Within r²SCAN+rVV10, C1 N2 Pb1 [Pnma] is found to have a static ε$_{r}$ of 35.9.

Cl3 Lu1 Y1 [C2/m] was studied in r²SCAN+rVV10, where its static ε$_{r}$ equals 9.6.

Within r2SCAN, B1 Cs1 F4 [P4/n] is found to have a static ε$_{r}$ of 5.0.

Sr2CdWO6 [P21/c] was studied in r2SCAN, where its static ε$_{r}$ equals 22.1.

Within r2SCAN, Mo1 O9 V2 Zn1 [P4/n] is found to have a static ε$_{r}$ of 27.7.

Cl1 Lu1 O1 [P4/nmm] was studied in r²SCAN+D4, where its static ε$_{r}$ equals 17.6.

H1 Na1 O1 [R3m] was studied in r2SCAN, where its static ε$_{r}$ equals 5.4.

SrB6O10 [P31] was studied in r²SCAN+rVV10, where its static ε$_{r}$ equals 7.3.

Within r2SCAN, LuBeF5 [C2/c] is found to have a static ε$_{r}$ of 5.3.

Li1 O3 V1 [R3c] was studied in r2SCAN, where its static ε$_{r}$ equals 19.1. In experiments on Li1 O3 V1 (C2/c), the static permittivity is 20 (single crystal, along c).

Within HSE06, CaCN2 [R-3m] is found to have a static ε$_{r}$ of 7.7.

Cs2 I6 Zr1 [Fm$\bar{3}$m] was studied in r2SCAN, where its static ε$_{r}$ equals 8.2.